DFT results

Compound	Space group	Case	Method	Result
Y₃VO₆	#36	(110) facet, slab: large	the study of adsorption in HSE06 (starting from r²SCAN's structures)	adsorption energy of OH by HSE06 -1.77 eV
SrAu2Al3	C2/m	(11-3) surface	the study of adsorption in HSE06 (starting from r²SCAN's structures)	adsorption energy of OH by HSE06 -1.44 eV; adsorption energy of Cl by HSE06 -1.85 eV; adsorption energy of Cl less that of OH by HSE06 -0.411 eV
Ca₂LaFe₂GaO₈	#6	(001) facet	the study of adsorption in HSE06 (starting from r²SCAN's structures)	adsorption energy of OH by HSE06 0.31 eV
Sc₂Ti₂O₇	#12	(111) facet	the study of adsorption in HSE06 (starting from r²SCAN's structures)	adsorption energy of OH by HSE06 1.66 eV
BiMg2O2(AsO4)	Cmcm	(130) surface	the study of adsorption in HSE06 (starting from r²SCAN's structures)	adsorption energy of OH by HSE06 2.31 eV
PrMnO₄	#14	(110) facet, slab: large	the study of adsorption in HSE06 (starting from r²SCAN's structures)	adsorption energy of OH by HSE06 2.134 eV
3R-CuGaO₂	-	(011̄2) facet	the study of adsorption in HSE06 (starting from r²SCAN's structures)	adsorption energy of OH by HSE06 1.11 eV
lanarkite-type Pb₂MoO₅	-	(110) facet	the study of adsorption in HSE06 (starting from r²SCAN's structures)	adsorption energy of OH by HSE06 1.93 eV
wolframite-type ScTaO4	P2/c	(11-1) surface	the study of adsorption in HSE06 (starting from r²SCAN's structures)	adsorption energy of OH by HSE06 1.87 eV
ZnNiGeO₄	#62	(100) facet	the study of adsorption in HSE06 (starting from r²SCAN's structures)	adsorption energy of OH by HSE06 1.65 eV
ZnWO4	P2/c	(010) surface	the study of adsorption in HSE06 (starting from r²SCAN's structures)	adsorption energy of OH by HSE06 2.48 eV
NaFeSnO4	Pmc21	(010) surface	the study of adsorption in HSE06 (starting from r²SCAN's structures)	adsorption energy of OH by HSE06 1.40 eV
SrPt₂Zn₉	#141	(110) facet	the study of adsorption in HSE06 (starting from r²SCAN's structures)	adsorption energy of OH by HSE06 -1.06 eV; adsorption energy of Cl by HSE06 -1.84 eV; adsorption energy of Cl less that of OH by HSE06 -0.776 eV
Y₂Mo₄O₁₅	#14	(100) facet	the study of adsorption in HSE06 (starting from r²SCAN's structures)	adsorption energy of OH by HSE06 2.13 eV
hexagonal La₂O₃	-	(011̄1) facet	the study of adsorption in HSE06 (starting from r²SCAN's structures)	adsorption energy of OH by HSE06 1.25 eV
BiPdSe	P213	(100) surface	the study of adsorption in HSE06 (starting from r²SCAN's structures)	adsorption energy of OH by HSE06 0.72 eV; adsorption energy of O by HSE06 2.24 eV; adsorption energy of O less that of OH by HSE06 1.52 eV